Crystal & Symmetry & System & Functional & Result \\
\hline
rock-salt HfC & Fm-3m & +1.5% shear strain between [001] and [110] & GGA-PBEsol & avg. NN distance rNN 2.303 angstrom; min. Hf–1NN distance 2.303 angstrom; first-shell Hf bond distance (max.) 2.303 angstrom \\
AuCu2In & #156 & on the lattice of AuAg2In & GGA-PBEsol & avg. NN distance rNN 2.707 angstrom; average Cu-site bond length (12 nearest neighbors) 2.852 angstrom \\
ordered Sc0.5Al0.5N & #129 & +2.4% biaxial strain in the (001) plane, other dimensions held & r²SCAN & avg. NN distance rNN 2.002 angstrom; min. Sc–1NN distance 2.127 angstrom; first-shell Sc bond distance (max.) 2.353 angstrom \\
zinc-blende GaAs & - & +0.75% shear strain between [110] and [001] & GGA-PBEsol & avg. NN distance rNN 2.460 angstrom; min. Ga–1NN distance 2.460 angstrom; first-shell Ga bond distance (max.) 2.468 angstrom \\
BaAlSi & #187 & on the lattice of BaAlGe & GGA-PBEsol & avg. NN distance rNN 2.855 angstrom; average Si-site bond length (3 nearest neighbors) 2.502 angstrom \\
YB6 & Pm-3m & +4.5% biaxial strain in the (001) plane, other dimensions held & r²SCAN & avg. NN distance rNN 1.886 angstrom; min. Y–1NN distance 3.079 angstrom; first-shell Y bond distance (max.) 3.131 angstrom \\
ZrAg2Zn & Fm-3m & on the lattice of ZrCu2Zn & GGA-PBEsol & avg. NN distance rNN 2.654 angstrom; average Ag-site bond length (8 nearest neighbors) 2.654 angstrom \\
Pt3In & #221 & on the lattice of Ag3In & GGA-PBEsol & avg. NN distance rNN 2.927 angstrom; average Pt-site bond length (12 nearest neighbors) 2.927 angstrom \\
TiWRuC & #187 & on the lattice of HfWRuC & r²SCAN & avg. NN distance rNN 2.316 angstrom; average Ti-site bond length (3 nearest neighbors) 2.166 angstrom \\
AlBNP & P3m1 & -1.5% uniaxial strain along [1-100], other dimensions held & GGA-PBEsol & avg. NN distance rNN 1.757 angstrom; min. B–1NN distance 1.591 angstrom; first-shell B bond distance (max.) 1.591 angstrom \\
MgO & #225 & +1.12% shear strain between [001] and [110] & GGA-PBEsol & avg. NN distance rNN 2.108 angstrom; min. Mg–1NN distance 2.108 angstrom; first-shell Mg bond distance (max.) 2.108 angstrom \\
half-Heusler HfNiSn & #216 & +3.6% biaxial strain in the (001) plane, other dimensions held & GGA-PBEsol & avg. NN distance rNN 2.676 angstrom; min. Ni–1NN distance 2.676 angstrom; first-shell Ni bond distance (max.) 2.676 angstrom \\